* reaction Pt(acac)* → Pt* + acac* on Si-terminated PtSi(011) (axes b < a < c), acac: acetylacetonate: optB88-vdW//rev-vdW-DF2 (remark: this method puts whole depositions too far uphill) ΔE of reaction with adsorbates at infinite separation 0.39 eV
* gas-phase reaction IrHF2⁻ → IrHF + F⁻: ωB97M-V//ωB97X-D3(BJ) (remark: not checked against measurements; a ground state's spin is unsure) dissociation energy (T = 0 K) 3.79 eV
* an isolated pair of neutral Br and Ir atoms, lowest electronic state found, relative to the separate atoms: scalar-relativistic ωB97M-V (remark: not checked against measurements) interaction energy ΔE_int at 0.35 Å 9192.5 eV, interaction energy ΔE_int at 0.4 Å 6312.7 eV, interaction energy ΔE_int at 0.45 Å 4454.2 eV, interaction energy ΔE_int at 0.5 Å 3175.0 eV, interaction energy ΔE_int at 0.6 Å 1663.7 eV, interaction energy ΔE_int at 0.7 Å 940.2 eV
* hydrogen-passivated Si(100)-2×1 surface with one hydrogen atom on each dimer atom, etch step (*Si)2(*SiH)SiH + HCl(g) → (*Si)2SiHCl + *SiH2 (HCl breaking the Si-Si dimer bond; doped with As; As in place of a subsurface Si, two bonds from the site), 1.18 nm² cell: r2SCAN+rVV10 Si-Cl distance at the transition state (a bond that the reaction forms) 3.09 Å, Si-H distance at the transition state (a bond that the reaction forms) 1.76 Å, chlorine–hydrogen separation in the transition state for the bond that breaks 1.57 Å, TS bond distance of the Si–Si bond cleaved in the reaction 3.26 Å, lower bound on the magnitude of the TS imaginary frequency 545 cm-1
* alpha-quartz SiO2 [P3221], complex formed by Cu in an interstitial position and Al incorporated on the Si sublattice, charge +1, spin 1/2, about C1 symmetry: PBEsol on HSE06 geometries total net spin on aluminum atoms 0.00 electrons, total net spin on copper atoms 0.60 electrons, total net spin on oxygen atoms 0.39 electrons, total net spin on silicon atoms 0.01 electrons
* TiSi2 [Fddd], isolated [100] wire in vacuum, 0.47 nm in diameter,, with a the shortest axis and c the longest, 6 atoms per repeat, as Ti2Si4: r²SCAN (remark: partly reconstructed from the ideal cut; magnetic here, unlike the bulk, perhaps spuriously; another spin state competes) smeared DOS at E_F (Fermi level inside the gap) 0.0043 states/(eV atom)
* (Zn, Zr)-codoped w-GaN with Zn on 25% and Zr on 25% of cation sites, stress-free, one quasi-random Ga24Zn12Zr12N48 cell, single domain: PBEsol (remark: not checked against measurements) piezoelectric constant e33 2.89 C/m2, piezoelectric constant e31 -0.64 C/m2, piezoelectric constant e15 -0.27 C/m2, thin-film piezoelectric stress constant e31,f (clamped) -2.44 C/m2
* RuAl [Pm-3m], isolated 2.95 nm thick (110) slab, 14 atomic layers, with 7.9 N atoms/nm² adsorbed in an ordered layer on the top face, 300 K, current along [1-10]: RPBE on rescaled r2SCAN geometries (remark: not checked against measurements; functionals differ widely on its moments) G_ball/W 29.2 G₀/nm, area-specific ballistic conductance G_bal/A 0.756 ×10¹⁵ S/m², area-normalized ballistic conductance relative to bulk 0.569, electrical conductivity normalized to the bulk value for the same constant relaxation time 0.410, ballistic conductance relative to the clean film along the same crystal direction 0.830
* wurtzite ZnO [P63mc], P on Zn's site, charge +3, no free-carrier scattering, averaged over directions: PBEsol (partly with r2SCAN force constants) + T-matrix and Boltzmann transport (remark: the same calculation in r2SCAN missed its lab check on dopants that give free carriers; the defect's scattering is probably a little low) number density of defects degrading the 300 K lattice thermal conductivity by 10% 5.3e+18 cm^-3, number density of defects degrading the 300 K lattice thermal conductivity by 50% 8.9e+19 cm^-3
* an adatom of Se on free-standing monolayer 1T-PtSe2: r2SCAN+rVV10 + spin-orbit coupling (remark: depends on the cell's size; such values missed their lab check) (+1/0) charge transition level above the VBM -0.50 eV, (+1/0) charge transition level below the CBM 1.90 eV, vacuum-referenced (+1/0) charge transition level -6.26 eV, (0/−1) charge transition level above the VBM 1.75 eV, (0/−1) charge transition level below the CBM -0.35 eV, vacuum-referenced (0/-1) charge transition level -4.00 eV
* benzotriazole adsorbed on β-Si3N4(0001) with 6.0 NH2 and 6.0 NH per nm², coverage 0.67 per nm², intact: r2SCAN+rVV10 shortest H-bond length, N-H···N, measured from the adsorbate's H to the acceptor N 1.83 Å, largest adsorption-induced change in N-H bond length 0.038 Å
* process e⁻ + CrO2Cl(NH2) → CrO2Cl⁻ + NH2 (DEA, gas phase): r2SCAN-D4//ωB97X-D3(BJ) (remark: not checked against measurements; the double hybrid and the other functionals disagree) thermochemical threshold at 0 K 0.04 eV
* product complex of the gas-phase silylation Ni(CH2CHCH2)Cp + SiH2Cl2 → Ni(SiHCl2)Cp + CH3CHCH2, singlet: ωB97X-D3(BJ) H–C distance (bond formed in the reaction) 1.10 Å, H-C MBO (bond formed on reaction) 0.96
* Eu-doped tetragonal (P42/nmc) Hf0.5Zr0.5O2 with Eu on 6.25% of cation sites and compensating vacancies on 1.56% of O sites, stress-free, one quasi-random Hf15Zr15Eu2O63 cell: r2SCAN+rVV10 mean q_B(Eu) 2.23 e, mean q_B(Hf) 2.73 e, mean q_B(Zr) 2.69 e, mean q_B(O) -1.36 e
* SrSnO3 with the defect pyrochlore structure, stress-free, space group Fd-3m: r2SCAN+rVV10 (remark: not checked against measurements; the defect-pyrochlore cell's phonons weren't tested) smallest lattice constant 10.586 Å, median of the lattice constants a, b and c 10.586 Å, largest of the lattice constants a, b and c 10.586 Å, formula-unit volume 74.15 Å3, largest atomic shift from an ideal position 0.20 Å
* bare W(110), reaction HfCl4 → HfCl4* (between the inhibitors) at a full inhibitor layer of diethyl disulfide (bound by Et2S2 → 2 C2H5S*; 2.7 per nm²), less one molecule per cell,, 1.48 nm² cell, gas at 10 Pa: transition-state theory on rev-vdW-DF2//r2SCAN+rVV10 (remark: not checked against measurements; from a constrained structure, not a true saddle; the inhibitors move aside, over an unknown barrier; the top may be a constrained point on the way into the layer; with estimated vibrations) log₁₀ of the net reaction rate per surface site (s⁻¹) at 150 °C, side reactions ignored 3.5, log₁₀ of the net reaction rate per surface site (s⁻¹) at 250 °C, side reactions ignored 2.8, log₁₀ of the net reaction rate per surface site (s⁻¹) at 350 °C, side reactions ignored 2.1
* 4H-SiC, Cl incorporated on the C sublattice, 4H polytype, charge -1, on the C site with 4 Si at 1.88 to 1.90 Å, atom: C with 4 Si at 1.86 to 1.89 Å, 5.4 Å from the defect: r²SCAN ground-state Bader charge of C -2.75 e, change in C Bader charge relative to the perfect crystal -0.02 e
* NiAl [Pm-3m], under a constant hydrostatic tension of 2 GPa, in tension along [111], other stresses relaxed, stress and strain counted from the hydrostatic state: r²SCAN Ni-Al bond length (most elongated bond of this type) under a tensile strain of 0% 2.487 Å, Ni-Al bond length (most elongated bond of this type) under a tensile strain of 1% 2.512 Å, Ni-Al bond length (most elongated bond of this type) under a tensile strain of 2.5% 2.549 Å, Ni-Al bond length (most elongated bond of this type) under a tensile strain of 5% 2.611 Å, Ni-Al bond length (most elongated bond of this type) under a tensile strain of 7.5% 2.673 Å, Ni-Al bond length (most elongated bond of this type) under a tensile strain of 10% 2.735 Å
* gas-phase electron-impact dissociative ionization SnH3(SiH3) + e⁻ → H⁺ + SnH2(SiH3) + 2e⁻: PBE0-D3(BJ)//ωB97X-D3(BJ) (remark: not checked against measurements) thermochemical threshold at 0 K 16.66 eV
* CHCC(ads) on CoSi2(111) with Si termination: rev-vdW-DF2 (remark: this method missed its lab check) formation energy referenced to gas-phase CH4 and H2 5.07 eV
* clean Ru(0001), adsorbed product of the step OMe* → H2C=O* + H* (earlier: OMe is adsorbed alone), coverage 0.99 per nm²: r2SCAN on r2SCAN+rVV10 geometries (remark: the product may have lower forms) work function Φ of the adsorbate/substrate system 4.88 eV
* (Be, Sn)-codoped w-AlN with Be on 8.33% and Sn on 8.33% of cation sites, stress-free, one quasi-random Al40Be4Sn4N48 cell, single domain: r²SCAN (remark: not checked against measurements) piezoelectric constant e33 1.54 C/m2, piezoelectric constant e31 -0.57 C/m2, piezoelectric constant e15 -0.29 C/m2, thin-film piezoelectric stress constant e31,f (clamped) -1.03 C/m2
* (100) surface of Si0.5Ge0.5 whose dimers each carry OH on silicon and H on germanium, on alternate sides of the row, etch step (*Ge)(*GeH)(*Si)Si(OH) + HF(g) → (*Ge)(*GeH)SiF(OH) + *SiH (HF breaking the Si-Si back bond), at the Si that starts bonded to O at 1.66, Si at 2.36, Ge at 2.40 and Ge at 2.47 Å, whose 2.36 Å bond breaks, 1.22 nm² cell: rev-vdW-DF2//r2SCAN+rVV10 (remark: r2SCAN+rVV10 missed its lab check on barriers; one random arrangement of the alloy) intrinsic activation barrier (referenced to the adsorbed reactants) 1.66 eV, E_TS (relative to separated reactants) 0.97 eV, E_a,rev 1.88 eV
* perovskite SrTiO3 with 2 Hf for Ti in 8 formula units, one quasi-random cell, stress-free, space group Cc, pseudocubic axes a ≤ b ≤ c, single domain at 0 K and fixed strain: PBEsol (remark: the same calculation in r2SCAN+rVV10 missed its lab check; functionals give different space groups; seems to include a switch that may be irreversible; the cell is polar, so this may be a frozen ferroelectric's response; omits the quantum motion that keeps real SrTiO3 non-polar) b-axis large-signal dielectric constant κ for a ±1 MV/cm field swing 170, electric-field-induced polarisation at 1 MV/cm along the stiffer of +b and −b 8.66 μC/cm2, stored energy density U under an electric field of 1 MV/cm in the less polarizable sense along b 3.66 J/cm³, P(1 MV/cm) − P(0) along the softer sense of b 21.35 μC/cm2, charged energy density for a b-axis field of 1 MV/cm with the dielectrically softer polarity 3.64 J/cm³
* clean InN(0001) with N adatoms, reaction 2 N (adatoms) → N2(g) (desorption of a group V dimer) at two adatoms in neighbouring hollows (bare N and bare N), not counting the cost of moving one adatom there from the 2×2 pattern, 1.30 nm² cell: transition-state theory on HSE06-D3(BJ)//r2SCAN+rVV10 (remark: not checked against measurements; a spin crossing wasn't calculated; its electronic state is in doubt) log₁₀ of the first-order rate constant for barrier crossing at 400 °C, in s⁻¹ -1.9, log₁₀ of the first-order rate constant for barrier crossing at 550 °C, in s⁻¹ 1.0, log₁₀ of the first-order rate constant for barrier crossing at 700 °C, in s⁻¹ 3.0
* wurtzite Zn0.67Mg0.33O with 2.08% uncompensated vacancies on the oxygen sublattice, stress-free, one quasi-random Zn32Mg16O47 cell: r2SCAN+rVV10 (remark: not checked against measurements) squared thickness-mode coupling factor k_t² 12.0 %
* additional O atom in a-Ru70Ta30, mean over cells, without zero-point energy: r²SCAN (remark: not checked against measurements; for H in metallic glasses such barriers are mostly above the measured ones; a learned potential made the glass) permeation activation energy (per atom, referenced to gas-phase triplet O2) -0.79 eV
* GeH2⁻ + Br dissociation channel of electron attachment to an isolated GeH2Br molecule: ωB97M-V//ωB97X-D3(BJ) (remark: not checked against measurements) thermochemical threshold at 0 K 1.32 eV
* hcp Ru(0001) / Al-terminated θ-CuAl2(110) junction, listed from the bottom up, matched at 13:4 surface cells, strained by up to 0.8%, each crystal's close-packed rows turned from the last one's by 14°: LAK + Landauer transport (remark: the same calculation in r2SCAN missed its lab check on sharp joins of pure metals; an idealized interface; may not be converged) areal resistance 1.40 fΩ m², mean electron reflection probability for incidence from the lower Ru 73.9 %, R̄ (incident from the upper CuAl2) 50.1 %, G/A (Landauer) 0.4433 ×10¹⁵ S/m²
* In-Ga-O in the amorphous phase (In:Ga at. ratio 1:2), In atom (bonded to 6 O; 2.63 Å from the defect) at interstitial H (charge +1; as a hydroxyl; nearest metals Ga at 2.4 Å, Ga at 2.5 Å, In at 2.6 Å, In at 2.9 Å and In at 3.1 Å): r²SCAN (remark: not checked against measurements; a learned potential made the glass; without the cell's charged background, about 0.2 eV higher per unit of positive charge; with the core hole its sign may differ) In 1s BE shift (initial state only) vs. mean In BE of the defect-free film -0.34 eV, initial-state ΔBE(In 1s) vs. the same atom without the defect -0.05 eV
* amorphous TiO2 with 4.1 OH/nm², reaction [C5H5N]H* + Hf(NMe2)4 → [C5H5N]Hf(NMe2)3* + HNMe2 (Hf(NMe2)4 = tetrakis(dimethylamido)hafnium) at a full inhibitor layer of pyridine (bound by pyridine + H* → C5H6N*; 1.4 per nm²), 1.46 nm² cell: optB88-vdW//r2SCAN+rVV10 (remark: not checked against measurements; a lower path may exist; one patch of a glass that a learned potential made; the reference layer relaxed to a lower form; the top may be a constrained point on the way into the layer) apparent activation energy relative to the separated reactants -0.74 eV
* hydroxylated m-ZrO2(-111) with 4.5 × 10¹⁴ bridging OH/cm², reaction MoCl5 → MoCl4* + Cl* at a full inhibitor layer of bis(dimethylamino)dimethylsilane (bound by SiMe2(NMe2)2 + H* → SiC4H12N* + C2H7N; 2.3 per nm²), 1.33 nm² cell: r2SCAN+rVV10 (remark: not checked against measurements; from a constrained structure, not a true saddle; the reference layer relaxed to a lower form) apparent activation energy relative to the separated reactants 3.19 eV, ΔE‡ (from the adsorbed state) 3.63 eV, transition-state energy difference between the inhibited and uninhibited surfaces (inhibited − uninhibited, each at its best site) 6.13 eV